| Crystal | Symmetry | Theory | Remark | Result |
|---|---|---|---|---|
| Y5La3O12 | No. 1 | r²SCAN | signs depend on the cell's orientation | d11 coefficient 0.1 pC/N; d12 coefficient 0.1 pC/N; d13 coefficient 0.3 pC/N; d14 coefficient 0.0 pC/N; d15 coefficient 0.1 pC/N; d16 coefficient 0.2 pC/N |
| tetragonal Y2Ge2O7 | - | r²SCAN | signs depend on the cell's orientation | d14 coefficient 1.9 pC/N |